trigonal LaSiBO$_5$ (space group #152); r²SCAN; formation enthalpy -3.2 eV per atom
cubic Fe$_7$InN$_2$ (iron indium nitride) (space group #225); r²SCAN; formation enthalpy 0.0 eV per atom